Simulation summary

subsurface N_i at the Si-terminated hexagonal MoSi<sub>2</sub>(10-11) surface, most favorable subsurface site in the 2.15–4.3 Å depth range for the most weakly adsorbed atom at a coverage of 5.6 N atoms per nm² (4 per supercell), the rest left on the surface; rev-vdW-DF2 (remark: the layer reconstructs the surface, and other reconstructions may be lower); vertical position of N above the clean surface's outermost atoms -2.52 Å; closest nitrogen–silicon contact distance 1.77 Å; closest nitrogen–molybdenum contact distance 1.99 Å; distance from N to its nearest N neighbor in the adlayer 3.07 Å; Bader charge on N -1.92 e